{"formula": "CdI2-type FeBr2", "sg": "P-3m1", "case": "sheet, 4 layers", "xc": "rVV10", "total magnetic moment per atom [μB/atom]": 1.33}
{"formula": "MnPtSb", "sg": "F-43m", "case": "(1 1 0) slab, film 10.9 angstroms in thickness", "xc": "PBE", "total magnetic moment per atom [μB/atom]": 1.34}